| Compound | Symmetry | Case | Functional | Remark | Result |
|---|---|---|---|---|---|
| trigonal Zr₃Tc₂Pd | No. 164 | - | r2SCAN | - | volume 18 Å³/atom |
| orthorhombic K₂SiP₂ | No. 72 | - | HSE06 | - | volume 27 Å³/atom |
| rhombohedral NaBO₂ | No. 167 | wavelength: 248, thickness: 2000, diameter: 50, bias: 3, gap: HSE06, bands: semilocal, hole mobility: 0.5 | HSE06, without spin-orbit coupling | with an input set by hand | theoretical band gap in the photodiode 6.04 eV |
| monoclinic AgZnGaS₃ | No. 8 | (0 1 0) surface plane | r2SCAN+rVV10 | - | ionization potential 6.1 eV |
| Y3Pd2 | R-3 | (0001) surface | r2SCAN+rVV10 | - | work function 3.2 eV |
| orthorhombic Sc₃AuO | No. 74 | temperature: 300 | Boltzmann equation in r2SCAN+rVV10 | without scattering by electrons; metallic, and in good metals electrons carry most of the heat; the lattice part leaves out scattering by electrons, so may be too high | mean lattice thermal conductivity in r2SCAN with dispersion forces at 300 K 5.7 W/(m K); lattice thermal conductivity in its worst direction at 300 K by the Boltzmann equation in r2SCAN 5.18 W/(m K); ratio of the best direction's lattice thermal conductivity to the worst's at 300 K by the Boltzmann equation in r2SCAN 1.17 |
| Hf6NiAl2 | P-62m | (10-10) surface, no spin | r2SCAN | - | surface energy 2.1 J/m2 |
| tetragonal ordered Ga₀.₅Al₀.₅P | No. 115 | - | r2SCAN | - | lattice thermal conductivity along a at 300 K by the Boltzmann equation in r2SCAN 57.24 W/(m K); lattice thermal conductivity along b at 300 K by the Boltzmann equation in r2SCAN 57.24 W/(m K); lattice thermal conductivity along c at 300 K by the Boltzmann equation in r2SCAN 43.31 W/(m K); free path beyond which half of the heat is carried at 300 K by the Boltzmann equation in r2SCAN 324.5 nm; mean lattice thermal conductivity with one isotope of each element at 300 K by the Boltzmann equation in r2SCAN 54.08 W/(m K); share of the heat-carrying phonons' scattering that is by four-phonon collisions at 300 K by the Boltzmann equation in r2SCAN 5.8 % |